Computed values

DFT-r2SCAN gives a H interstitial defect in CaMg<sub>8</sub>Cu<sub>4</sub> (No. 139) a binding energy of an extra hydrogen atom to the host lattice of 0.36 eV, a ΔV on adding one H atom of -1.3 Å^3 and a difference in total cell magnetic moment (with minus without one interstitial H atom) of 0.00 μ_B.

optB86b-vdW gives chalcopyrite MgGeAs<sub>2</sub> a net magnetic moment μ of 0.00 Bohr magnetons per atom.

DFT-r2SCAN predicts that DyMnAl (No. 74) (remark: 4f levels left out) has a calculated bandgap of 0.00 eV.

DFT-r2SCAN gives Ca<sub>2</sub>Mg<sub>12</sub>Pt<sub>7</sub> (No. 174) a shear modulus of 27 GPa and a Young's modulus of 73 GPa.

DFT-r2SCAN gives RhIn<sub>3</sub> (No. 136) a compression modulus of 88 GPa.

DFT-r2SCAN gives a (11-1)-oriented surface of AgIrS<sub>2</sub> (No. 11) a specific surface energy of 0.77 J m⁻².

DFT-HSE06 gives As<sub>2</sub>Te<sub>2</sub>S (No. 166) a calculated direct band gap of 1.07 eV and a calculated SOC-corrected band gap of 0.82 eV.

DFT-r2SCAN predicts that Ag<sub>26</sub>CuF<sub>27</sub> (No. 225) has a density ρ of 7.06 g cm⁻³, an energy above the convex hull of competing phases of 35 meV/atom, an E<sub>coh</sub> of 3.03 eV atom⁻¹ and a DOS at E<sub>F</sub> of 0.21 per eV per atom.